Compound  Symmetry  Case  Functional  Remark  Result
tungsten disilicide  I4/mmm, no. 139  Fe diffusing by the vacancy mechanism, on W's site, paired with a vacancy of W  optB86b-vdW on r²SCAN geometries  not checked against measurements; may not be converged with the cell's size  binding energy of the solute–vacancy pair (positive values mean binding) 0.13 eV
baddeleyite (zirconia)  -  Cl–O defect pair (Cl_O–O_i), charge -2, spin 1/2, on the O site with 3 Zr at a mean 2.09 Å, about C1 symmetry, nucleus: O with 4 Zr at 2.13 to 2.23 Å, 2.16 Å from the atom with the most spin  HSE06 hybrid DFT  -  ¹⁷O hyperfine coupling (A_xx + A_yy + A_zz)/3 1.26 MHz; ¹⁷O anisotropic HFCC A_aniso (A∥ = A_iso + 2A_aniso) -3.00 MHz; e²qQ/h for ¹⁷O -0.93 MHz; quadrupolar asymmetry parameter η_Q 0.69; spin density integrated over the atom's Voronoi cell 0.038 electrons; l = 1 component of the spin population in the atom's PAW sphere 0.002 electrons
amorphous form of In2O3  -  In atom (neighbours O at 2.02, 2.06, 2.06, 2.15 and 2.47 Å; nearest metal In at 3.31 Å; 3.27 Å from the defect) at interstitial H (charge +1; as a hydroxyl; nearest metals In at 2.6 Å, In at 2.7 Å, In at 3.1 Å, In at 3.3 Å and In at 3.4 Å)  r²SCAN ΔSCF  not checked against measurements; a learned potential made the glass; includes a lasting rearrangement of the glass; without the cell's charged background, about 0.2 eV higher per unit of positive charge  indium 3d core-level binding energy minus its mean value in the film without defects 0.03 eV
bulk BP (F-43m) in which 1.56% of the phosphorus sites are occupied by tellurium (impurity density 6.7×10²⁰ cm⁻³)  -  periodic array of neutral dopants, at the undoped r2SCAN lattice, no spin-orbit coupling  TASK on r²SCAN geometries  not checked against measurements  E_F − E_CBM of the pure host at equal electron concentration with a homogeneous compensating background charge 0.199 eV
gaseous IrCl2Br  -  name: bromodichloroiridium  binary-encounter-Bethe (BEB) theory on G0W0 levels//ωB97X-D3(BJ)  not checked against measurements  total EI cross section (10 eV) 0.0655 Å²; total EI cross section (12 eV) 0.812 Å²; total EI cross section (15 eV) 3.18 Å²; total EI cross section (20 eV) 7.43 Å²; total EI cross section (30 eV) 12.7 Å²; total EI cross section (50 eV) 16.6 Å²
alpha-alumina  R-3c, no. 167  Ta-for-Al substitution (Ta_Al), charge -1, spin 3/2, about C3 symmetry, nucleus: Ta with 6 O at 2.11 to 2.16 Å, part of the defect and with the most spin  HSE06 hybrid DFT  transition-metal guests' couplings missed their lab check; the orbital term is left out, and may be large; the isotropic part lacks core polarization; in a test radical the isotropic part was over 25% off the all-electron value  tantalum-181 axial hyperfine constant (A∥ − a)/2 -0.34 MHz
tungsten mononitride  Pm-3m, no. 221  Y-for-W substitution (Y_W), rich limits set by the pure elements or spontaneous vacancies, ignoring other compounds  PBEsol on r²SCAN geometries  not checked against measurements  solution energy of Y under W-rich conditions, relative to bulk Y 1.28 eV; solution energy of Y under N-rich conditions, relative to bulk Y 0.19 eV
hydroxylated α-cristobalite SiO2(101) (single silanols, 4.9 OH/nm²)  -  C atom (in C6H18N3Zr; bonded to 3 H and C; one of 2 alike) of the adsorbed product of the step O-Zr(NEtMe)3* + NH3 → O-Zr(NH2)(NEtMe)2* + HNEtMe (earlier: Zr(NEtMe)4 binds at O-H and loses NEtMe as HNEtMe), coverage 0.61 per nm²  PBEsol ΔSCF on r²SCAN+rVV10 geometries  not checked against measurements; the product may have lower forms  shift in C 1s core-electron binding energy from that of C bonded to 3 H and C in gas-phase Zr(NEtMe)4 -0.29 eV
4H-silicon carbide  P63mc, no. 186  Sc-for-Si substitution paired with a vanadium-for-Si substitution, 4H polytype, charge +1, spin 1/2, on the quasi-cubic site of Si and the quasi-cubic site of Si, about C1 symmetry, nucleus: C with 4 Si at 1.88 to 1.90 Å, 2.81 Å from the atom with the most spin, the lower in isotropic coupling's size of 2 such  r²SCAN on HSE06 geometries  in a test radical the isotropic part was over 25% off the all-electron value  ¹³C isotropic hyperfine parameter a_iso 16.8 MHz; axial component b of the carbon-13 hyperfine tensor (A∥ = a + 2b) 7.55 MHz
carbon  Fd-3m, no. 227  Ge–O defect pair (Ge_C–O_C), charge -2, Cs symmetry, local vibrational mode: the only one found about its light atoms, mainly a stretch of C-O  r2SCAN meta-GGA  -  fraction of the mode's kinetic energy localized on the defect's O atom 0.50; mode KE fraction on one C (1.26 Å from defect O) 0.47; angular deviation from ⟨111⟩ of the motion of the oxygen atom in the defect 1 °
Pca2_1 Hf0.5Zr0.5O2:(Al,Gd) with 3.12% Al and 3.12% Gd on the cation sublattice and 1.56% charge-compensating V_O on the O sublattice  -  stress-free, one quasi-random Hf15Zr15AlGdO63 cell, single domain, axis 1 the long one and 3 along the polarization as counted from fluorite  r2SCAN meta-GGA  not checked against measurements  second-order elastic constant C11 324 GPa; second-order elastic constant C22 385 GPa; second-order elastic constant C33 386 GPa; second-order elastic constant C23 128 GPa; second-order elastic constant C13 97 GPa; second-order elastic constant C12 128 GPa
SiH3(NMe2) adsorbed on Ge(110), with one H on each top Ge atom  -  coverage 0.74 per nm², intact  r²SCAN+rVV10  -  adsorbate charge state from Bader charge analysis (net charge, electron gain negative) 0.00 e; adsorption-induced vacuum level shift -0.12 eV
near-interfacial B_Si defect with H incorporated in HfO2-on-Si(001)  -  0.0 Å into the amorphous HfO2 from interface 1, the upper (001) face of Si against HfO2  r2SCAN meta-GGA  one site in one model; one charge is only metastable; the passivant doesn't stay bonded at the defect; the same calculation in HSE06 missed its lab check  Fermi energy relative to the Si VBM at which charge states 0 and -1 are equally stable 1.80 eV; Fermi energy relative to the Si VBM at which charge states 0 and -2 are equally stable 0.96 eV
In-Ga-Zn oxide (amorphous, 1:4:1 metal atomic ratio)  -  Ga atom (with a share of the trapped electrons; neighbours O at 1.83, 1.86 and 1.96 Å; nearest metal In at 2.62 Å; 3.91 Å from the defect) at interstitial H (charge -1; as a hydroxyl; nearest metals Zn at 2.4 Å, Ga at 2.4 Å, Ga at 2.4 Å, Ga at 2.5 Å and Ga at 2.7 Å)  r2SCAN meta-GGA  not checked against measurements; a learned potential made the glass; metals trap two of the electrons, and in HSE06 such forms are almost never as stable as charge +1; includes a lasting rearrangement of the glass; without the cell's charged background, about 0.2 eV higher per unit of positive charge; with the core hole its sign may differ  initial-state Ga 1s core-level binding energy shift relative to the Ga average in the defect-free film -0.14 eV; Ga 1s binding energy shift in the initial-state approximation, relative to the same atom without the defect -0.59 eV
gaseous RuHCl5  -  -  PW6B95-D3(BJ)//ωB97X-D3(BJ)  the singlet is spin-contaminated, so the true gap may be twice this; spin-contaminated; a species has a lower, rearranged form  relative energy of the singlet (triplet taken as zero) 50.7 kJ mol⁻¹
gallium nitride  -  Ge–Li defect pair (Ge_Ga–Li_Ga), charge 0, spin 1/2, about Cs symmetry, nucleus: Li with 3 N at 1.95 to 2.01 Å, part of the defect, 2.43 Å from the atom with the most spin  HSE06 hybrid DFT  -  smallest-magnitude principal value of the ⁷Li hyperfine tensor -0.33 MHz; ⁷Li principal hyperfine coupling constant of intermediate magnitude -8.11 MHz; ⁷Li A-tensor eigenvalue with the largest absolute value -8.30 MHz